DFT results

LDA gives InAlGa2O6 (Cm) (+3.6% uniaxial strain along [100]) a calculated VBM–CBM gap of 2.05 eV.
LDA (VWN) gives tetragonal CoNiSi2 (P4mm, No. 99) a calculated VBM–CBM gap of 0.00 eV.
r²SCAN gives Zn3CdS2SeTe (Cm) a calculated VBM–CBM gap of 0.92 eV.
PBEsol gives monoclinic Cd2SSe (C2/m, No. 12) (in the Mn2SSe lattice) a calculated VBM–CBM gap of 0.00 eV.
HSE06 gives CoF2 (P42/mnm) a calculated VBM–CBM gap of 5.08 eV.
r²SCAN gives orthorhombic Ba2LaCu2TlO7 (Pmm2, No. 25) (ε_[001] = +1%, uniaxial) a calculated VBM–CBM gap of 0.00 eV.
As measured, AlSb (F-43m) has a band gap of 1.58 eV (indirect). rSCAN gives wurtzite aluminium antimonide a calculated VBM–CBM gap of 1.30 eV.
PBEsol gives rhombohedral Ag2Mg2CO (R3m, No. 160) a calculated VBM–CBM gap of 0.00 eV.
PBEsol gives rhombohedral LiBiBr6 (R-3, No. 148) a calculated VBM–CBM gap of 0.00 eV.
r2SCANh gives orthorhombic ZnSnPSb (I212121, No. 24) (in the ZnSnPAs lattice) a calculated VBM–CBM gap of 0.80 eV.
PBE predicts that tetragonal GeWO5 (I4mm, No. 107) (at a pressure of 3 GPa) has a calculated VBM–CBM gap of 1.85 eV.
HSE06 gives Li2MnN2 (P-3m1) (+0.75% uniaxial strain along [1-100]) a calculated VBM–CBM gap of 1.90 eV.
GLLB-SC gives a sheet of SnPbBi4Te8 a calculated VBM–CBM gap of 0.25 eV.
PBE0@PBE predicts that a nanosheet of moly disulfide (in the MoSe2 lattice) has a calculated VBM–CBM gap of 2.10 eV.
HSE06@PBE predicts that monoclinic Pb4Sn3Te7 (C2/m, No. 12) (ε_[100] = +3%, uniaxial) (remark: doubtful: the step to a band edge, which was taken from another method's bands, may not hold here) has a calculated VBM–CBM gap of 0.51 eV.
PBE+D3(BJ) gives hexagonal NbSTe (P-6m2, No. 187) (shear strain of +3.6% between the [1-100] and [0001] directions) a calculated VBM–CBM gap of 0.00 eV.